{"formula": "Ti2GaN", "sg": "R-3m", "case": "at 10 GPa", "xc": "r2SCAN meta-GGA", "lattice parameter a [Å]": 2.939, "c-axis length [Å]": 19.66, "ρ [g/cm^3]": 6.078, "mean distance to the closest neighbouring atom [Å]": 2.219, "shortest bond length from Ga to its first coordination sphere [Å]": 2.717, "longest Ga–neighbour distance in the first coordination sphere [Å]": 2.939, "experiment": "Ti2GaN (hexagonal, P63/mmc) at ambient pressure: density = 5.75 g/cm³ (from lattice parameters)"}
{"formula": "BaOs2O6", "sg": "P-31m", "xc": "WC", "density of states N(E) averaged over approximately EF ± 0.2 eV [states/eV per atom]": 0.530}
{"formula": "Mg2SeTe", "sg": "P4/mmm", "xc": "r2SCAN meta-GGA", "hole eff. mass (directional harmonic avg.) [m_e]": 0.383}
{"formula": "Lu2NiZn", "sg": "Fm-3m", "xc": "SOGGA", "density of states N(E) averaged over approximately EF ± 0.2 eV [states/eV per atom]": 0.514, "mean Fermi speed [10⁵ m/s]": 5.160, "polycrystalline shear modulus in the Voigt-Reuss-Hill approximation [GPa]": 43.33, "Young's modulus E in the Hill approximation [GPa]": 112.1, "elastic tensor component C11 [GPa]": 141.2, "elastic tensor component C12 [GPa]": 65.09}
{"formula": "ZrWS2Te2", "sg": "P3m1", "case": "at 6 GPa", "xc": "r2SCAN meta-GGA", "density of states N(E) averaged over approximately EF ± 0.2 eV [states/eV per atom]": 0.392}
{"formula": "Cd4Zn2Se3STe2", "sg": "C2", "xc": "Stillinger-Weber (force field)", "transverse elastic wave velocity in the polycrystal [km s⁻¹]": 2.249, "Debye temperature from elastic constants [K]": 247.8}
{"formula": "MoP", "sg": "P-6m2", "case": "+2.4% shear strain between [11-20] and [0001]", "xc": "PET-OMAD-S (machine-learned potential)", "strain energy [meV atom⁻¹]": 4.023, "σ_shear [GPa]": 3.855}
{"formula": "Mg4LaCd", "sg": "P4/mmm", "xc": "r2SCAN meta-GGA", "frequency of the lowest Γ-point optical mode (negative values denote imaginary frequencies) [1/cm]": 65.71}
{"formula": "Mg2CdZn3O6", "sg": "P3m1", "case": "+1.6% biaxial strain in the (10-10) plane, other dimensions held", "xc": "MACE-MPA-0 (machine-learned potential)", "strain energy [meV atom⁻¹]": 5.887, "average in-plane stress (σxx + σyy)/2 (tensile > 0) [GPa]": 5.368}
{"formula": "Sn7Se5Te2", "sg": "R-3m", "case": "[11-20], [0001] shear strain component = +2.25%", "xc": "r2SCAN meta-GGA", "mean distance to the closest neighbouring atom [Å]": 3.015, "shortest bond length from Sn to its first coordination sphere [Å]": 2.978, "longest Sn–neighbour distance in the first coordination sphere [Å]": 3.176}
{"formula": "MnPbO3", "sg": "R-3", "xc": "HSE06 hybrid DFT", "remark": "doubtful: it relaxed to a cell whose proportions differ from the given one's by over 8%", "calculated minimum vertical band gap [eV]": 3.612, "largest single-site spin moment (m_max) [Bohr magnetons]": 2.713}
{"formula": "TiMnCoSn", "sg": "F-43m", "case": "-1.5% biaxial strain in the (001) plane", "xc": "DFT (PBEsol)", "calculated band gap [eV]": 0.00}